First-principles data

DFT-PBEsol gives the rubidium gold sulfide RbAuS2 (space group P4/mbm) (remark: doubtful) a hole mass (harmonic mean over directions) of 7.204 m_e.
HSE03 predicts that TaW2Mo2 (space group R-3m) has a calculated band gap of 0.00 eV.